Simulation summary

Compound	Symmetry	Case	Theory	Result	measured
Sc₂O₃	R-3c	-	DFT-HSE06	calculated electronic band gap 6.1 eV	Sc2O3 (Ia-3): band gap 5.7 eV
Hf2Zr3N5	I4/mmm	-	DFT-PBEsol	atomic volume 12 Å3/atom	-
ordered Al₀.₂₅Ga₀.₇₅N	P3m1	-2.25% [11-20] uniaxial strain	DFT-PBEsol	direction-averaged hole mass mh (harmonic mean) 0.507 m0; E_strain 5.391 meV per atom; tension-positive uniaxial stress -6.928 GPa	-
NiGaF₅	Cmcm	-	PBE+U	atomic volume 13 Å3/atom	-
H2NbSbO6	R-3	-	DFT-PBE	direction-averaged hole mass mh (harmonic mean) 1.132 m0	-
Ti2HgC2	P4mm	-	DFT-PBE	density of states N(E) averaged over approximately EF ± 0.2 eV 0.291 states/eV per atom	-
TaMoS4	P-6m2	+0.75% biaxial strain in the (0001) plane	rev-vdW-DF2	density of states N(E) averaged over approximately EF ± 0.2 eV 0.399 states/eV per atom	-
SbNi₃O₆	R3	-	DFT-r2SCAN	net magnetic moment μ 0.5 μ_B/atom	-